Calculated properties

## CaPdSb in Pnma, No. 62
r²SCAN+rVV10 results
D_calc: 6.65 g cm⁻³
energy above the convex hull of competing phases: -58 meV/atom
E_coh: 4.17 eV per atom
DOS at EF: 0.44 per eV per atom

## Th2N2Te in I4/mmm, No. 139
r²SCAN results
D_calc: 9.26 g cm⁻³
energy above the convex hull of competing phases: -365 meV/atom
E_coh: 6.81 eV per atom
experiment: density = 9.44 g/cm³ ((Na0.25Bi0.75)2O2Cl type, X-ray density)

## full-Heusler Co2FeGe
r²SCAN results
D_calc: 8.82 g cm⁻³
energy above the convex hull of competing phases: -23 meV/atom
E_coh: 4.70 eV per atom
DOS at EF: 0.15 per eV per atom

## Zr5As2Te4 in R-3m, No. 166
r²SCAN+rVV10 results
D_calc: 6.91 g cm⁻³
energy above the convex hull of competing phases: 12 meV/atom
E_coh: 5.35 eV per atom
DOS at EF: 0.28 per eV per atom